We ran MS1 on PtSSe in R-3m and found that its calculated Eg^dir is 1.105 eV.
When Sr4HgPb2 in R-3m is calculated with DFT-LDA, the calculated Eg^dir is 0.216 eV.
We ran HSE12+SOC on a (010)-oriented Pb3SnSSe3 surface in Cm (10.6-Å-thick slab) and found that its calculated Eg^dir is 1.233 eV.
When a (11-20)-oriented film of HgZn2S3 (~8 Å thick, indexed on the ordered crystal's axes) is calculated with DFT-LDA, the calculated Eg^dir is 1.877 eV.
We ran r2SCAN+rVV10 on a (100)-oriented Cd5S2Se3 surface in C2 (4.7-Å-thick slab) and found that its calculated Eg^dir is 1.845 eV.
When a (110)-oriented In6P2As3Sb surface in P2/m (3.4-Å-thick slab) is calculated with DFT (PBEsol) (remark: doubtful: the gap is so narrow that the bands may be crossed or inverted), the calculated Eg^dir is 0.172 eV.
We ran HSE06 hybrid DFT on a (110)-oriented SrPtO3 surface in Cmcm (12.2-Å-thick slab) and found that its calculated Eg^dir is 1.838 eV.
We ran DFT (PBEsol) on a (001)-oriented CdAs2 surface in P41212 (15.5-Å-thick slab) and found that its calculated Eg^dir is 1.182 eV.
When a (101)-oriented Ge2Si surface in I41/amd (3.9 Å film with H-terminated surfaces) is calculated with GLLB-SC, the calculated Eg^dir is 3.163 eV.
When a (110)-oriented cubic double perovskite Cs2KInCl6 surface (7.7-Å-thick slab) is calculated with r2SCAN meta-GGA, the calculated Eg^dir is 4.198 eV.
When a (010)-oriented YAlN2 surface in Pna21 (10.5-Å-thick slab) is calculated with HSE06 hybrid DFT, the calculated Eg^dir is 3.012 eV.
When LaCoO3 in Pnma is calculated with HISS, the calculated Eg^dir is 3.626 eV. In experiments on LaCoO3 (perovskite, R-3c), the band gap is 0.8 eV (approximate value).
We ran HSE06 hybrid DFT on a (11-20)-oriented GaAl2N2P surface in P3m1 (8.3-Å-thick slab) and found that its calculated Eg^dir is 1.357 eV.
When an isolated sheet of Au2BrI in P42cm (1-layer) is calculated with HSE06+D3(BJ), the calculated Eg^dir is 2.968 eV.
When a (110)-oriented Rb2TeO2F4 surface in C2/m (10.4-Å-thick slab) is calculated with HISS, the calculated Eg^dir is 6.292 eV.
We ran r2SCAN+D3(BJ) on Li2CaBr4 in C2/m and found that its calculated Eg^dir is 5.443 eV.